First-principles data

Compound	Symmetry	Functional	Result
HoCo2B2	I4/mmm	DFT-r2SCAN	average volume per atom 11.5 Å³ per atom
Y2Ru	I4/mmm	r2SCAN+rVV10	principal EFG component V_zz at the Y site -1.16 ×10²¹ V/m²; electric field gradient asymmetry η at the yttrium nucleus 0.00; principal EFG component V_zz at the Ru site 6.30 ×10²¹ V/m²; electric field gradient asymmetry η at the ruthenium nucleus 0.00; size of the Ru NMR quadrupolar coupling C_Q 70.1 MHz; max. NQR freq. (Ru) 21.0 MHz
Br6KRb2Y	#14	r2SCAN+rVV10	energy offset between the first and second valence bands 0.00 eV
As2Mg	#14	r2SCAN+rVV10	Pugh ratio (K/G) 2.39; speed of sound (longitudinal) 4.29 km s⁻¹; transverse sound velocity 2.23 km s⁻¹; average sound velocity 2.49 km s⁻¹; Θ_D 249 K; glass limit of κ_lat 0.55 W/(m K)
AuCs2K3P2	#194	r2SCAN+rVV10	⟨q_Bader⟩(Cs) 0.64 e; ⟨q_Bader⟩(K) 0.74 e; ⟨q_Bader⟩(Au) -0.77 e; ⟨q_Bader⟩(P) -1.37 e
HgIPo	#12	r2SCAN shifted to the HSE06 gap+SOC	n(0) 3.44; high-frequency dielectric constant ε_∞ 11.9; n at 589 nm 3.41; long-wavelength Δn 1.086; birefringence at 589 nm 1.692; E_onset (direct absorption, α = 1/μm) 0.87 eV
Ti2Ta3B6	Cmmm	DFT-r2SCAN	E_f -0.90 eV per atom
In6Se7	#11	r2SCAN+rVV10	rigidity modulus 21.5 GPa; E-modulus 55.2 GPa; Poisson's coefficient ν 0.28; ρ 6.16 g cm⁻³; bulk modulus −V(∂P/∂V) 41.8 GPa; elastic anisotropy index Aᵁ 0.29
Cr2PPt8	#123	r2SCAN+SOC	anisotropy constant K -1.53 MJ/m³; magnetic anisotropy ΔE -0.78 meV per magnetic atom; spin contribution to the magnetization 0.44 T
NbCo2Pt	P4/mmm	DFT-r2SCAN	rigidity modulus 140 GPa; E-modulus 352 GPa; Poisson's coefficient ν 0.26; ρ 12.8 g cm⁻³; bulk modulus −V(∂P/∂V) 244 GPa; elastic anisotropy index Aᵁ 0.32
As2K4O16U3	#14	DFT-r2SCAN	average volume per atom 16.7 Å³ per atom
As2Fr2In2O	#12	r2SCAN+rVV10	energy offset between the first and second valence bands 0.00 eV